Simulation summary

r2SCAN run on ScCuAuZn in F-43m, gold-197 Mössbauer spectra finished: electric quadrupole splitting at the gold nucleus = 0.00 mm/s
r2SCAN+U+rVV10 run on MgCo2Mn4O12 in C2 finished: absolute value of the nuclear quadrupole coupling constant of cobalt = 36.7 MHz, frequency of the uppermost Co NQR line = 7.37 MHz
r2SCAN+rVV10 run on Pd2Te3 in R-3m finished: imaginary part of the interband dielectric function at 3 eV = 5.3, imaginary part of the interband dielectric function at 5 eV = 4.2
r2SCAN run on Y6SiP2S3 in C2/m finished: occupied S 3p band centre relative to EF = -5.00 eV
r2SCAN run on YAg2Al3 in P6/mmm (remark: metallic, and in good metals electrons carry most of the heat) finished: bulk/shear modulus ratio = 1.59, longitudinal wave velocity = 5.63 km s⁻¹, shear-wave speed cs = 3.29 km s⁻¹, mean sound velocity vm = 3.65 km s⁻¹, Debye temp. = 410 K, glass limit of κ_lat = 0.97 W m⁻¹ K⁻¹
r2SCAN run on Mg2Rh3Ge in Cmmm finished: unscreened plasma energy of the conduction electrons = 4.47 eV, minimum Drude plasma frequency over polarization directions = 4.04 eV, lowest plasmon energy ħω_pl = 18.52 eV, LSPR quality factor −ε′/ε″ (λ = 633 nm) = 0.04, total solar absorptance of an opaque surface = 44 %, fraction of daylight transmitted by a 10-nm-thick film = 26 %
r2SCAN+rVV10 shifted to the HSE06 gap run on GeSi2As3 in C2/m finished: refractive index at 589 nm at 43° to the c axis = 3.83, refractive index along the b axis at 589 nm = 3.84, real part of the refractive index at 589 nm with the electric field 27° off the a axis = 3.86
HSE06 run on diamond-cubic Ge in Fd-3m finished: theoretical E_gap = 0.77 eV